r²SCAN+rVV10 with HSE06 band edges run on Pnma YScO₃(001) covered by Pnma CaSnO₃(001) finished: band offset VBM(CaSnO₃) − VBM(YScO₃) = -0.691 eV, band offset CBM(CaSnO₃) − CBM(YScO₃) = -2.79 eV
r²SCAN+rVV10 with HSE06 band edges run on P213 RuSi(100) on Pa-3 RuTe2(100) finished: band offset VBM(RuSi) − VBM(RuTe₂) = 0.828 eV, band offset CBM(RuSi) − CBM(RuTe₂) = 0.824 eV
r²SCAN+rVV10 with HSE06 band edges run on Pcca BiGaO₃(001) covered by P-3m1 La₂O₃(01-11) finished: band offset VBM(La₂O₃) − VBM(BiGaO₃) = -0.547 eV, band offset CBM(La₂O₃) − CBM(BiGaO₃) = 1.79 eV
r²SCAN+rVV10 with HSE06 band edges run on Fm-3m Ba₂MgWO₆(110) covered by Fd-3m Ge(110), coincidence cell 2 finished: band offset VBM(Ge) − VBM(Ba₂MgWO₆) = 4.13 eV, band offset CBM(Ge) − CBM(Ba₂MgWO₆) = 0.510 eV
r²SCAN+rVV10 with HSE06 band edges run on I4₁/amd HfSiO₄(100) covered by Fm-3m NaBr(110) finished: band offset VBM(NaBr) − VBM(HfSiO₄) = 1.09 eV, band offset CBM(NaBr) − CBM(HfSiO₄) = -0.866 eV
r²SCAN+rVV10 with HSE06 band edges run on R-3m KLaO₂(0001) covered by Fm-3m CaF₂(111) finished: band offset VBM(CaF₂) − VBM(KLaO₂) = -6.99 eV, band offset CBM(CaF₂) − CBM(KLaO₂) = -2.63 eV
r²SCAN+rVV10 with HSE06 band edges run on P6₃/mmc K₃Bi(10-10) covered by F-43m GaSb(110) finished: band offset VBM(GaSb) − VBM(K₃Bi) = -0.123 eV, band offset CBM(GaSb) − CBM(K₃Bi) = 0.321 eV
r²SCAN+rVV10 with HSE06 band edges run on P4/nmm NdOCl(001) covered by Fm-3m CaS(100), coincidence cell 2 (remark: 4f levels left out) finished: band offset VBM(CaS) − VBM(NdOCl) = 2.78 eV, band offset CBM(CaS) − CBM(NdOCl) = 0.237 eV
r²SCAN+rVV10 with HSE06 band edges run on Pnma GdScO₃(001) covered by Pnma LaInO₃(100) (remark: 4f levels left out) finished: band offset VBM(LaInO₃) − VBM(GdScO₃) = -0.160 eV, band offset CBM(LaInO₃) − CBM(GdScO₃) = -2.09 eV
r²SCAN+rVV10 with HSE06 band edges run on P-3m1 CaMg₂Sb₂(0001) covered by R-3c Al₂O₃(0001) finished: band offset VBM(Al₂O₃) − VBM(CaMg₂Sb₂) = -4.53 eV, band offset CBM(Al₂O₃) − CBM(CaMg₂Sb₂) = 2.49 eV
r²SCAN+rVV10 with HSE06 band edges run on P-3m1 CaZn₂As₂(0001) covered by P-3m1 MgCl₂(0001) finished: band offset VBM(MgCl₂) − VBM(CaZn₂As₂) = -4.71 eV, band offset CBM(MgCl₂) − CBM(CaZn₂As₂) = 1.07 eV
r²SCAN+rVV10 with HSE06 band edges run on Fm-3m LiCl(100) on Cmc21 K2S3(010) finished: band offset VBM(LiCl) − VBM(K₂S₃) = -3.16 eV, band offset CBM(LiCl) − CBM(K₂S₃) = 2.37 eV
r²SCAN+rVV10 with HSE06 band edges run on P4mm BaTiO3(100) on Pa-3 MgSe2(100) finished: band offset VBM(BaTiO₃) − VBM(MgSe₂) = -2.01 eV, band offset CBM(BaTiO₃) − CBM(MgSe₂) = -1.39 eV
r²SCAN+rVV10 with HSE06 band edges run on I4mm Pb₂ZrTiO₆(110) [perovskite (100)] covered by Fm-3m SrO(100) finished: band offset VBM(SrO) − VBM(Pb₂ZrTiO₆) = -0.913 eV
r²SCAN+rVV10 with HSE06 band edges run on Cc Cu₂SnS₃(010) covered by F-43m GaP(110) finished: band offset VBM(GaP) − VBM(Cu₂SnS₃) = -0.500 eV, band offset CBM(GaP) − CBM(Cu₂SnS₃) = 1.11 eV
r²SCAN+rVV10 with HSE06 band edges run on Fm-3m SrO(100) on P-3m1 Hf2N2S(0001), fit 2 finished: band offset VBM(SrO) − VBM(Hf₂N₂S) = -2.18 eV, band offset CBM(SrO) − CBM(Hf₂N₂S) = 0.841 eV
r²SCAN+rVV10 with HSE06 band edges run on I4/mmm Ba2ZrS4(001) on P21/m ZrS3(001) finished: band offset VBM(Ba₂ZrS₄) − VBM(ZrS₃) = 1.39 eV, band offset CBM(Ba₂ZrS₄) − CBM(ZrS₃) = 0.788 eV
r²SCAN+rVV10 with HSE06 band edges run on I-43m Ca₄Al₆O₁₃(100) covered by Fm-3m MgO(100) finished: band offset VBM(MgO) − VBM(Ca₄Al₆O₁₃) = 0.685 eV, band offset CBM(MgO) − CBM(Ca₄Al₆O₁₃) = 1.78 eV
r²SCAN+rVV10 with HSE06 band edges run on R-3m RbTmO₂(10-14) covered by F-43m GaSb(110) (remark: 4f levels left out) finished: band offset VBM(GaSb) − VBM(RbTmO₂) = 2.50 eV, band offset CBM(GaSb) − CBM(RbTmO₂) = -2.00 eV
r²SCAN+rVV10 with HSE06 band edges run on Cmc2₁ Sr₂Nb₂O₇(010) covered by Pnma LaGaO₃(100) finished: band offset VBM(LaGaO₃) − VBM(Sr₂Nb₂O₇) = 0.770 eV, band offset CBM(LaGaO₃) − CBM(Sr₂Nb₂O₇) = 2.22 eV
r²SCAN+rVV10 with HSE06 band edges run on Pbca HfO₂(001) covered by P4₂/nmc ZrO₂(001), coincidence cell 2 finished: band offset VBM(ZrO₂) − VBM(HfO₂) = -0.254 eV, band offset CBM(ZrO₂) − CBM(HfO₂) = -0.571 eV
r²SCAN+rVV10 with HSE06 band edges run on P-1 Ca₂V₂O₇(101) covered by Fm-3m RbBr(110), coincidence cell 2 finished: band offset VBM(RbBr) − VBM(Ca₂V₂O₇) = 1.12 eV, band offset CBM(RbBr) − CBM(Ca₂V₂O₇) = 1.97 eV
r²SCAN+rVV10 with HSE06 band edges run on Cc BiScO₃(010) covered by P4mm BaTiO₃(110) finished: band offset VBM(BaTiO₃) − VBM(BiScO₃) = -0.238 eV, band offset CBM(BaTiO₃) − CBM(BiScO₃) = -0.540 eV
r²SCAN+rVV10 with HSE06 band edges run on F-43m CuBr(110) on I-42d CuGaS2(101) finished: band offset VBM(CuBr) − VBM(CuGaS₂) = 0.457 eV, band offset CBM(CuBr) − CBM(CuGaS₂) = 0.460 eV